DFT results

1. O6 Sb1 Sr2 V1 (Cmc21): r2SCAN formation energy -2.7 eV per atom
2. Co4 Ga3 Ni4 O16 (P-4m2): r2SCAN formation energy -1.4 eV per atom